Relaxed structures from a DFT study of a C vacancy near the interface of nitrided SiO2 on the polar faces of 4H-SiC

They can include metastable forms and reference structures, such as a clean host or a free molecule. Learned potentials proposed many of the starting structures, and made any amorphous part.

A periodic cell (C82H3N13O62Si122, charge -1, net moment 1 μB), relaxed in r2SCAN:
282
Lattice="11.0972 0 0 -0.4268 11.089 0 -0.4669 -0.38 26.8402" pbc="T T T"
C 7.986 0.706 0.537
C 2.021 2.071 0.717
C 3.279 7.298 0.718
C 0.198 7.961 0.707
C 10.122 2.951 0.801
C 6.335 6.522 0.772
N 4.998 1.385 0.928
C 1.207 5.071 0.871
N 8.369 8.793 0.897
N 5.399 9.573 0.876
N 10.538 10.979 0.904
N 7.088 3.617 0.977
N 4.186 4.294 0.982
N 9.243 5.835 1.018
N 2.442 10.258 0.952
Si 9.722 1.144 1.313
Si 5.021 7.861 1.297
Si 10.039 9.299 1.314
Si 7.098 10.015 1.263
Si 1.571 0.335 1.369
Si 6.677 1.909 1.351
Si 3.752 2.597 1.373
Si 0.757 3.343 1.433
Si 8.769 4.145 1.441
Si 2.937 5.523 1.442
Si 8.042 7.085 1.42
Si 1.986 8.561 1.351
Si 4.132 10.765 1.372
Si 5.835 4.784 1.45
Si -0.166 6.261 1.481
C 9.675 1.142 3.216
C 6.704 1.863 3.243
C 4.987 7.779 3.21
C 1.984 8.505 3.243
C 10.117 9.248 3.222
C 7.121 10.036 3.192
C 1.57 0.387 3.256
C 3.706 2.599 3.266
C 0.739 3.342 3.298
C 8.823 4.096 3.305
C 5.848 4.835 3.313
C 2.875 5.571 3.306
C -0.127 6.295 3.329
C 7.972 7.065 3.291
C 4.135 10.74 3.257
Si 6.27 0.148 3.886
Si 3.28 0.877 3.901
Si 0.291 1.613 3.892
Si 8.399 2.36 3.897
Si 5.42 3.095 3.909
Si 2.447 3.836 3.926
Si 10.539 4.568 3.933
Si 7.549 5.335 3.935
Si 4.576 6.069 3.921
Si 1.584 6.793 3.923
Si 9.682 7.546 3.92
Si 6.691 8.305 3.876
Si 3.704 9.013 3.878
Si 0.714 9.747 3.886
Si 8.828 10.496 3.857
C 6.27 0.145 5.783
C 3.283 0.879 5.792
C 0.29 1.615 5.779
C 8.403 2.357 5.788
C 5.425 3.099 5.796
C 2.441 3.841 5.808
C 10.54 4.574 5.807
C 7.549 5.329 5.811
C 4.572 6.069 5.806
C 1.58 6.796 5.808
C 9.679 7.542 5.801
C 6.684 8.287 5.782
C 3.704 9.01 5.782
C 0.718 9.743 5.779
C 8.825 10.486 5.76
Si 1.571 0.379 6.402
Si 9.68 1.116 6.403
Si 6.699 1.865 6.428
Si 3.721 2.605 6.424
Si 0.727 3.341 6.418
Si 8.825 4.089 6.418
Si 5.844 4.829 6.438
Si 2.869 5.571 6.435
Si -0.136 6.308 6.42
Si 7.969 7.054 6.433
Si 4.983 7.789 6.439
Si 2 8.519 6.433
Si 10.106 9.265 6.419
Si 7.117 10.004 6.419
Si 4.138 10.736 6.42
C 1.573 0.376 8.273
C 9.68 1.108 8.278
C 6.699 1.866 8.313
C 3.728 2.608 8.298
C 0.728 3.343 8.293
C 8.82 4.093 8.286
C 5.84 4.826 8.322
C 2.871 5.573 8.314
C -0.141 6.311 8.29
C 7.969 7.046 8.32
C 4.978 7.782 8.331
C 1.996 8.522 8.326
C 10.104 9.266 8.305
C 7.113 9.998 8.309
C 4.139 10.734 8.307
Si -0.125 -0.102 8.941
Si 7.976 0.631 8.949
Si 2.027 2.086 8.896
Si 10.085 2.841 8.877
Si 1.156 5.1 8.906
Si 9.262 5.809 8.948
Si 2.428 10.258 8.942
Si 4.992 1.367 8.959
Si 7.124 3.595 8.952
Si 4.138 4.331 8.968
Si 6.259 6.552 8.973
Si 3.272 7.292 8.993
Si 0.275 8.026 8.95
Si 8.397 8.775 8.95
Si 5.407 9.498 8.974
C 10.079 2.835 10.722
C -0.118 -0.098 10.841
C 7.979 0.629 10.841
C 2.038 2.075 10.751
C 7.134 3.596 10.841
C 1.161 5.105 10.761
C 9.275 5.805 10.844
C 0.259 8.024 10.845
C 8.393 8.776 10.834
C 2.423 10.266 10.824
C 4.989 1.359 10.85
C 4.139 4.331 10.868
C 6.255 6.552 10.863
C 3.239 7.299 10.926
C 5.397 9.482 10.874
Si 0.725 3.334 11.163
Si 9.699 1.14 11.447
Si 1.942 8.577 11.429
Si 1.584 0.405 11.507
Si 6.693 1.867 11.466
Si 3.702 2.591 11.48
Si 8.864 4.069 11.451
Si 5.858 4.822 11.497
Si 2.833 5.536 11.529
Si -0.106 6.28 11.514
Si 7.982 7.044 11.456
Si 10.09 9.278 11.477
Si 7.105 9.994 11.48
Si 4.123 10.713 11.516
Si 4.957 7.762 11.57
C 0.732 3.308 12.884
O 1.728 8.838 13.042
C 9.717 1.16 13.337
C 6.689 1.868 13.331
C 8.019 7.04 13.309
C 3.693 2.568 13.384
C 8.909 4.049 13.364
C 5.908 4.808 13.399
C 2.857 5.414 13.434
C 10.079 9.297 13.379
C 7.105 9.99 13.361
C 4.122 10.693 13.396
C 1.577 0.414 13.506
C -0.074 6.247 13.459
C 4.976 7.682 13.468
Si 0.344 1.823 13.908
Si 8.408 2.359 13.925
Si 2.223 3.681 13.893
Si -0.363 4.374 13.907
Si 7.655 5.32 13.929
Si 6.242 0.123 13.986
Si 3.336 0.849 14.029
Si 5.424 3.11 13.999
Si 9.703 7.547 13.967
Si 6.704 8.243 14.019
Si 0.685 9.736 13.99
Si 8.789 10.54 13.952
Si 4.562 5.944 14.063
Si 1.634 6.512 14.316
Si 4.105 9.061 14.498
C 0.733 3.268 15.201
H 6.811 8.191 15.492
O 8.417 2.218 15.567
O 7.881 5.438 15.553
N 0.821 9.176 15.642
O 8.556 10.749 15.587
N 6.324 0.45 15.725
O 3.642 0.955 15.662
O 4.573 5.696 15.716
N 9.541 7.686 15.681
N 5.359 3.111 15.763
Si 2.253 8.074 15.884
N 1.607 6.317 16.048
Si 7.949 0.785 16.194
Si 5.062 1.473 16.308
H 0.723 3.239 16.29
Si 8.933 6.277 16.457
Si 4.993 4.497 16.747
Si -0.478 8.625 16.658
O 10.195 5.301 16.838
Si 0.52 6.011 17.29
O 2.734 8.322 17.462
O 8.159 6.808 17.748
O 0.044 7.523 17.735
O 9.998 9.667 17.739
O 7.999 0.913 17.774
O 3.884 3.924 17.838
O 6.095 5.146 17.767
O 4.924 1.529 17.928
Si 6.836 6.357 18.535
Si 3.963 2.572 18.739
O 1.032 5.442 18.74
O 5.901 7.669 18.673
O 0.158 0.695 18.941
O 2.493 1.923 18.895
O 1.885 10.316 18.943
Si 2.449 8.787 18.978
Si 7.656 0.322 19.223
O 5.986 10.371 19.206
Si 10.03 10.379 19.179
Si 1.704 0.645 19.444
Si 5.459 8.889 19.638
O 8.525 10.576 19.669
O 3.863 8.887 19.762
O 1.497 7.786 19.865
O 7.411 5.865 19.965
Si 0.655 6.385 20.024
O 7.498 1.633 20.153
O 4.555 2.778 20.226
O 10.105 6.287 20.168
O -0.368 9.719 20.538
Si 8.789 5.518 20.742
O 8.916 3.883 20.778
O 1.615 0.649 21.083
O 6.081 8.553 21.089
Si 7.939 2.691 21.299
O 1.173 5.771 21.434
Si 5.117 2.605 21.724
O 6.549 3.362 21.827
Si 0.251 10.593 21.78
O 7.603 10.447 22.126
O 5.432 1.068 22.155
O 8.572 6.009 22.261
Si 6.587 9.235 22.44
O 8.668 1.868 22.499
O 10.551 0.087 22.657
O 4.017 3.137 22.773
O 1.217 9.841 22.852
Si 8.997 0.346 22.956
Si 1.292 5.83 23.027
O 7.346 8.139 23.306
O 5.342 9.819 23.288
Si 5.276 0.24 23.537
O 1.841 4.401 23.527
Si 7.719 6.593 23.473
O 2.358 6.952 23.485
O 6.376 5.711 23.682
O -0.096 6.156 23.775
O 3.708 0.214 23.854
Si 3.185 3.685 24.034
Si 2.021 10.354 24.169
O 8.647 0.032 24.531
O 4.596 7.342 24.746
O 6.141 0.878 24.775
O 4.179 4.707 24.799
O 8.615 6.588 24.805
Si 2.998 7.55 24.829
Si 5.289 5.876 24.853
O 2.581 9.084 24.978
O 1.496 0.153 25.121
O 2.64 2.553 25.058
Si 10.097 6.079 25.111
O -0.055 2.193 25.21
O 8.267 2.373 25.346
Si 7.613 0.864 25.491
O 9.941 4.494 25.466
Si 1.419 1.673 25.68
Si 9.723 2.93 25.824
O 2.514 6.716 26.142
O -0.311 7.165 26.139
O 6.133 5.858 26.224
H 0.784 4.702 26.621

A periodic cell (C82H3N13O62Si122, charge +2), relaxed in HSE06:
282
Lattice="11.0972 0 0 -0.4268 11.089 0 -0.4669 -0.38 26.8402" pbc="T T T"
C 7.991 0.701 0.562
C 2.03 2.067 0.734
C 3.287 7.297 0.722
C 0.203 7.949 0.707
C 10.127 2.944 0.825
C 6.338 6.518 0.775
C 1.21 5.064 0.897
N 8.37 8.789 0.923
N 5.402 9.569 0.904
N 10.541 10.973 0.93
N 5.002 1.379 0.958
N 7.091 3.61 1.005
N 4.19 4.287 1.009
N 9.243 5.827 1.046
N 2.445 10.252 0.977
Si 9.726 1.137 1.329
Si 5.025 7.857 1.31
Si 10.042 9.29 1.318
Si 7.101 10.01 1.277
Si 1.574 0.329 1.378
Si 6.68 1.903 1.367
Si 3.756 2.592 1.387
Si 0.762 3.335 1.447
Si 8.043 7.08 1.431
Si 1.988 8.553 1.357
Si 4.135 10.76 1.388
Si 8.771 4.139 1.455
Si 5.838 4.78 1.46
Si 2.942 5.521 1.45
Si -0.166 6.253 1.492
C 9.675 1.136 3.238
C 4.986 7.775 3.228
C 10.118 9.241 3.236
C 7.121 10.031 3.211
C 1.57 0.382 3.274
C 6.703 1.858 3.265
C 3.705 2.594 3.287
C 0.739 3.336 3.319
C 8.823 4.09 3.327
C 5.848 4.831 3.33
C 2.874 5.567 3.323
C -0.128 6.291 3.347
C 7.97 7.06 3.308
C 1.984 8.499 3.258
C 4.134 10.735 3.279
Si 6.269 0.143 3.892
Si 3.278 0.872 3.905
Si 0.29 1.607 3.896
Si 8.398 2.354 3.903
Si 5.419 3.091 3.912
Si 2.446 3.832 3.929
Si 10.538 4.563 3.937
Si 7.548 5.331 3.937
Si 4.575 6.065 3.922
Si 1.582 6.789 3.924
Si 9.68 7.541 3.921
Si 6.689 8.301 3.877
Si 3.701 9.007 3.879
Si 0.713 9.742 3.886
Si 8.829 10.488 3.859
C 6.264 0.14 5.799
C 3.278 0.875 5.806
C 0.285 1.609 5.795
C 8.397 2.352 5.803
C 5.42 3.095 5.808
C 2.435 3.836 5.821
C 10.535 4.571 5.824
C 7.543 5.326 5.824
C 4.567 6.065 5.817
C 1.574 6.792 5.822
C 9.673 7.538 5.815
C 6.68 8.284 5.793
C 3.698 9.005 5.795
C 0.713 9.738 5.792
C 8.822 10.48 5.773
Si 1.567 0.373 6.394
Si 9.674 1.11 6.394
Si 6.692 1.861 6.421
Si 3.717 2.601 6.415
Si 0.721 3.336 6.41
Si 8.817 4.085 6.41
Si 5.838 4.825 6.427
Si 2.863 5.565 6.421
Si -0.144 6.306 6.414
Si 7.962 7.05 6.424
Si 4.979 7.785 6.425
Si 1.994 8.515 6.422
Si 10.102 9.259 6.413
Si 7.113 10 6.41
Si 4.13 10.731 6.412
C 1.565 0.37 8.285
C 9.669 1.104 8.282
C 6.686 1.862 8.323
C 3.719 2.604 8.306
C 0.716 3.338 8.304
C 8.806 4.091 8.293
C 5.829 4.823 8.329
C 2.86 5.565 8.317
C -0.152 6.311 8.306
C 7.958 7.044 8.33
C 4.971 7.778 8.334
C 1.988 8.516 8.34
C 10.099 9.26 8.322
C 7.105 9.994 8.316
C 4.126 10.728 8.321
Si -0.137 -0.101 8.922
Si 7.965 0.628 8.932
Si 4.979 1.363 8.943
Si 2.018 2.083 8.877
Si 10.07 2.837 8.859
Si 7.11 3.592 8.937
Si 4.128 4.326 8.949
Si 1.143 5.094 8.885
Si 9.245 5.806 8.932
Si 0.272 8.024 8.941
Si 8.387 8.772 8.936
Si 2.416 10.25 8.93
Si 6.25 6.547 8.953
Si 3.269 7.282 8.954
Si 5.4 9.496 8.951
C 2.026 2.073 10.746
C 10.057 2.833 10.716
C -0.131 -0.095 10.836
C 7.961 0.628 10.839
C 7.11 3.594 10.842
C 1.141 5.101 10.758
C 9.249 5.804 10.849
C 8.385 8.777 10.838
C 4.967 1.354 10.858
C 4.123 4.329 10.872
C 6.242 6.547 10.867
C 3.244 7.28 10.908
C 0.264 8.022 10.891
C 5.385 9.479 10.869
C 2.406 10.25 10.857
Si 0.702 3.325 11.128
Si 9.679 1.141 11.421
Si 6.675 1.867 11.444
Si 8.836 4.059 11.426
Si 7.962 7.049 11.44
Si 1.966 8.54 11.382
Si 10.08 9.287 11.448
Si 1.562 0.411 11.47
Si 3.684 2.594 11.458
Si 5.842 4.819 11.487
Si 2.813 5.528 11.476
Si -0.138 6.264 11.472
Si 4.957 7.757 11.513
Si 7.093 9.998 11.455
Si 4.119 10.714 11.482
C 0.702 3.3 12.859
O 1.955 8.727 13.198
C 9.694 1.155 13.326
C 6.645 1.864 13.317
C 7.964 7.058 13.312
C 7.076 9.994 13.348
C 3.672 2.59 13.379
C 8.862 4.032 13.351
C 5.884 4.822 13.409
C 2.818 5.463 13.423
C -0.161 6.232 13.442
C 10.097 9.297 13.357
C 4.085 10.665 13.416
C 1.575 0.418 13.476
C 4.881 7.709 13.465
Si 0.311 1.812 13.877
Si 8.367 2.336 13.922
Si 2.182 3.648 13.878
Si 10.66 4.307 13.886
Si 7.643 5.326 13.936
Si 8.767 10.547 13.944
Si 6.23 0.146 13.975
Si 3.315 0.88 14.035
Si 5.405 3.117 14.011
Si 9.646 7.581 13.966
Si 6.661 8.264 13.991
Si 3.6 8.95 14.049
Si 0.65 9.8 14.002
Si 4.542 5.931 14.091
Si 1.448 6.264 14.258
C 0.701 3.274 15.181
O 7.976 5.456 15.536
H 6.68 8.26 15.472
O 8.371 2.182 15.554
N 0.803 9.315 15.647
O 8.532 10.73 15.571
N 6.284 0.402 15.711
O 3.626 0.951 15.652
O 4.526 5.669 15.721
N 9.53 7.775 15.668
N 5.356 3.103 15.763
N 1.669 6.671 15.882
Si 2.244 8.374 16.046
Si 7.916 0.752 16.204
Si 5.046 1.469 16.32
H 0.685 3.248 16.268
Si 8.996 6.324 16.441
O 10.367 5.445 16.702
Si -0.543 8.76 16.653
Si 5.026 4.496 16.77
Si 0.613 6.217 17.231
O 2.788 8.523 17.538
O 6.157 5.195 17.698
O 8.245 6.796 17.748
O 0.124 7.693 17.671
O 9.966 9.769 17.743
O 7.95 0.889 17.769
O 4.904 1.525 17.924
O 3.946 3.943 17.871
Si 6.905 6.362 18.539
O 1.164 5.607 18.622
O 5.99 7.687 18.679
Si 4.007 2.593 18.79
O 0.234 0.742 18.906
O 2.519 2.004 18.95
Si 2.513 8.888 19.123
O 2.004 10.419 19.097
Si 10.066 10.47 19.207
Si 7.668 0.358 19.266
O 6.032 10.368 19.258
Si 1.734 0.737 19.529
Si 5.548 8.875 19.696
O 8.573 10.673 19.693
O 3.948 8.846 19.826
O 7.487 5.821 19.928
O 1.512 7.844 19.863
Si 0.724 6.41 20.021
O 7.525 1.693 20.143
O 10.184 6.239 20.108
O 4.638 2.784 20.243
O -0.316 9.798 20.531
O 8.976 3.892 20.828
Si 8.853 5.518 20.752
O 1.566 0.766 21.145
O 6.178 8.515 21.121
Si 7.979 2.708 21.334
O 1.244 5.792 21.409
Si 5.173 2.614 21.762
Si 0.265 10.646 21.822
O 6.596 3.382 21.856
O 7.63 10.448 22.137
O 5.487 1.078 22.175
O 8.608 6.1 22.223
O 8.698 1.858 22.509
Si 6.631 9.234 22.482
O 10.558 0.07 22.706
O 4.053 3.127 22.783
O 1.266 9.882 22.836
Si 9.007 0.342 22.992
Si 1.336 5.824 23.023
O 5.36 9.821 23.274
O 7.386 8.161 23.37
O 1.892 4.393 23.481
Si 7.76 6.612 23.482
O 2.374 6.957 23.492
Si 5.307 0.241 23.551
O 6.422 5.727 23.69
O -0.057 6.117 23.771
O 3.741 0.223 23.855
Si 3.218 3.684 24.039
Si 2.057 10.368 24.177
O 8.65 0.026 24.555
O 4.617 7.341 24.733
O 6.158 0.865 24.799
O 4.214 4.71 24.791
O 8.667 6.568 24.797
Si 3.023 7.555 24.834
Si 5.319 5.883 24.85
O 2.6 9.087 24.972
O 1.533 0.163 25.129
O 2.649 2.575 25.073
Si 10.141 6.061 25.115
O -0.041 2.186 25.236
O 8.285 2.365 25.371
Si 7.624 0.863 25.516
O 9.972 4.486 25.498
Si 1.439 1.68 25.689
Si 9.74 2.924 25.844
O 6.131 5.872 26.241
O 2.55 6.733 26.158
O -0.289 7.145 26.158
H 0.782 4.691 26.647

A periodic cell (C82H3N13O62Si122, charge +1, net moment 1 μB), relaxed in HSE06:
282
Lattice="11.0972 0 0 -0.4268 11.089 0 -0.4669 -0.38 26.8402" pbc="T T T"
C 7.992 0.707 0.558
C 2.03 2.074 0.733
C 3.287 7.304 0.725
C 0.202 7.957 0.71
C 10.127 2.951 0.824
C 6.338 6.526 0.778
C 1.211 5.072 0.894
N 8.371 8.795 0.922
N 5.403 9.576 0.903
N 10.542 10.98 0.928
N 5.004 1.387 0.956
N 7.093 3.618 1.003
N 4.191 4.295 1.008
N 9.245 5.835 1.044
N 2.446 10.259 0.976
Si 9.727 1.144 1.329
Si 5.026 7.864 1.313
Si 10.043 9.298 1.323
Si 7.102 10.017 1.279
Si 1.575 0.336 1.38
Si 6.681 1.911 1.367
Si 3.757 2.6 1.389
Si 0.763 3.343 1.447
Si 8.043 7.087 1.433
Si 1.988 8.561 1.361
Si 4.136 10.768 1.39
Si 8.772 4.146 1.457
Si 5.84 4.788 1.463
Si 2.943 5.528 1.453
Si -0.165 6.261 1.495
C 9.677 1.143 3.235
C 4.988 7.782 3.228
C 10.119 9.248 3.236
C 7.123 10.038 3.209
C 1.572 0.39 3.272
C 6.706 1.865 3.262
C 3.708 2.602 3.284
C 0.741 3.344 3.316
C 8.825 4.097 3.325
C 5.85 4.838 3.329
C 2.876 5.574 3.322
C -0.126 6.298 3.347
C 7.972 7.067 3.308
C 1.986 8.507 3.257
C 4.136 10.742 3.276
Si 6.272 0.15 3.893
Si 3.281 0.88 3.907
Si 0.292 1.615 3.898
Si 8.4 2.362 3.905
Si 5.422 3.098 3.914
Si 2.448 3.839 3.931
Si 10.541 4.57 3.94
Si 7.55 5.338 3.941
Si 4.577 6.073 3.926
Si 1.584 6.796 3.928
Si 9.682 7.548 3.925
Si 6.691 8.308 3.881
Si 3.704 9.015 3.882
Si 0.715 9.749 3.889
Si 8.831 10.496 3.862
C 6.269 0.147 5.795
C 3.281 0.883 5.802
C 0.288 1.618 5.79
C 8.402 2.36 5.801
C 5.424 3.102 5.806
C 2.439 3.844 5.818
C 10.539 4.579 5.822
C 7.547 5.333 5.823
C 4.571 6.072 5.816
C 1.578 6.8 5.821
C 9.677 7.545 5.814
C 6.683 8.29 5.793
C 3.702 9.012 5.792
C 0.716 9.745 5.79
C 8.825 10.488 5.771
Si 1.569 0.383 6.395
Si 9.678 1.118 6.398
Si 6.697 1.868 6.424
Si 3.72 2.608 6.418
Si 0.725 3.344 6.415
Si 8.822 4.093 6.415
Si 5.842 4.832 6.433
Si 2.867 5.573 6.428
Si -0.139 6.313 6.42
Si 7.966 7.057 6.43
Si 4.982 7.792 6.431
Si 1.998 8.523 6.427
Si 10.106 9.266 6.418
Si 7.117 10.007 6.414
Si 4.136 10.74 6.412
C 1.568 0.381 8.276
C 9.674 1.111 8.28
C 6.693 1.87 8.319
C 3.723 2.611 8.302
C 0.722 3.347 8.301
C 8.813 4.099 8.293
C 5.835 4.829 8.327
C 2.866 5.573 8.316
C -0.146 6.319 8.305
C 7.964 7.05 8.329
C 4.975 7.784 8.333
C 1.993 8.526 8.336
C 10.104 9.267 8.319
C 7.11 10.001 8.314
C 4.135 10.738 8.31
Si -0.131 -0.094 8.927
Si 7.971 0.634 8.936
Si 4.986 1.371 8.945
Si 2.022 2.092 8.881
Si 10.076 2.845 8.866
Si 7.118 3.599 8.942
Si 1.15 5.103 8.895
Si 9.254 5.813 8.942
Si 0.277 8.032 8.949
Si 8.393 8.778 8.941
Si 2.424 10.266 8.924
Si 4.133 4.333 8.956
Si 6.255 6.553 8.958
Si 3.271 7.29 8.966
Si 5.404 9.502 8.954
C 2.03 2.082 10.744
C 10.065 2.838 10.716
C -0.126 -0.09 10.835
C 7.968 0.632 10.836
C 4.976 1.361 10.85
C 7.122 3.599 10.84
C 1.15 5.11 10.761
C 8.39 8.78 10.836
C 2.415 10.276 10.825
C 4.131 4.333 10.868
C 9.263 5.811 10.852
C 6.247 6.551 10.864
C 3.241 7.291 10.911
C 0.271 8.033 10.884
C 5.389 9.484 10.865
Si 0.71 3.336 11.138
Si 9.686 1.146 11.428
Si 6.682 1.871 11.445
Si 8.849 4.066 11.438
Si 7.969 7.05 11.445
Si 1.971 8.576 11.374
Si 1.569 0.42 11.478
Si 3.691 2.597 11.463
Si 5.849 4.82 11.487
Si 2.821 5.529 11.502
Si -0.122 6.275 11.5
Si 4.958 7.759 11.519
Si 10.085 9.291 11.455
Si 7.096 10 11.457
Si 4.122 10.721 11.485
C 0.709 3.308 12.863
O 1.956 8.878 13.117
C 9.7 1.156 13.326
C 6.655 1.861 13.314
C 7.973 7.054 13.312
C 7.079 9.991 13.346
C 3.678 2.574 13.374
C 8.881 4.037 13.356
C 5.894 4.813 13.4
C 2.834 5.41 13.428
C 10.097 9.296 13.359
C 4.089 10.656 13.408
C 1.567 0.428 13.483
C -0.127 6.235 13.456
C 4.886 7.698 13.456
Si 0.317 1.827 13.885
Si 8.379 2.342 13.919
Si 2.194 3.662 13.878
Si -0.401 4.347 13.895
Si 7.647 5.32 13.931
Si 8.773 10.545 13.941
Si 6.226 0.139 13.966
Si 3.319 0.87 14.026
Si 5.406 3.109 14
Si 9.669 7.564 13.962
Si 6.661 8.256 13.987
Si 0.662 9.793 13.994
Si 4.541 5.918 14.07
Si 3.58 8.915 14.062
Si 1.553 6.432 14.258
C 0.711 3.267 15.18
O 7.939 5.449 15.539
H 6.679 8.256 15.467
O 3.625 0.949 15.648
O 8.373 2.185 15.552
N 0.81 9.241 15.628
O 8.531 10.73 15.569
N 6.286 0.401 15.704
O 4.551 5.672 15.71
N 9.525 7.744 15.668
N 5.356 3.099 15.757
N 1.663 6.532 15.974
Si 2.231 8.234 16.002
Si 7.916 0.753 16.19
Si 5.045 1.464 16.307
H 0.696 3.23 16.268
Si 8.973 6.303 16.442
Si -0.523 8.703 16.649
O 10.306 5.388 16.743
Si 5.017 4.491 16.755
Si 0.578 6.131 17.259
O 2.772 8.481 17.504
O 6.135 5.175 17.718
O 8.214 6.793 17.745
O 0.089 7.623 17.689
O 9.997 9.738 17.731
O 7.95 0.887 17.76
O 4.905 1.52 17.916
O 3.93 3.932 17.854
Si 6.882 6.355 18.536
O 1.105 5.54 18.675
O 5.964 7.677 18.68
Si 3.993 2.582 18.767
O 0.209 0.73 18.913
O 2.51 1.979 18.928
Si 2.491 8.858 19.07
O 1.967 10.388 19.056
Si 7.664 0.339 19.244
O 6.017 10.363 19.244
Si 10.06 10.441 19.189
Si 1.723 0.712 19.501
Si 5.519 8.874 19.679
O 8.559 10.632 19.666
O 3.92 8.852 19.802
O 7.461 5.832 19.938
O 1.505 7.824 19.852
Si 0.694 6.403 20.026
O 7.525 1.667 20.139
O 10.152 6.259 20.137
O 4.61 2.772 20.232
O -0.332 9.781 20.531
O 8.956 3.887 20.811
Si 8.828 5.516 20.751
O 1.576 0.74 21.123
O 6.141 8.526 21.115
Si 7.966 2.698 21.316
O 1.216 5.798 21.424
Si 5.153 2.61 21.745
O 6.58 3.373 21.834
Si 0.259 10.638 21.806
O 7.628 10.442 22.13
O 5.469 1.078 22.174
O 8.59 6.065 22.239
O 8.682 1.859 22.503
Si 6.619 9.234 22.469
O 10.555 0.08 22.691
O 4.043 3.135 22.776
O 1.251 9.882 22.84
Si 9.002 0.343 22.979
Si 1.319 5.829 23.029
O 7.373 8.153 23.349
O 5.362 9.826 23.282
O 1.877 4.398 23.49
Si 7.747 6.606 23.483
O 2.363 6.959 23.498
Si 5.301 0.244 23.551
O 6.408 5.722 23.697
O -0.069 6.127 23.783
O 3.735 0.22 23.859
Si 3.209 3.688 24.033
Si 2.045 10.37 24.175
O 8.646 0.03 24.546
O 4.607 7.344 24.733
O 6.154 0.872 24.797
O 4.202 4.713 24.792
O 8.651 6.578 24.802
Si 3.014 7.559 24.836
Si 5.306 5.885 24.855
O 2.589 9.09 24.973
O 1.524 0.168 25.129
O 2.648 2.574 25.066
Si 10.125 6.07 25.122
O -0.042 2.196 25.235
O 8.285 2.367 25.369
Si 7.623 0.865 25.51
O 9.96 4.493 25.499
Si 1.436 1.684 25.689
Si 9.737 2.929 25.845
O 6.12 5.876 26.243
O 2.545 6.738 26.162
O -0.299 7.154 26.161
H 0.783 4.701 26.645
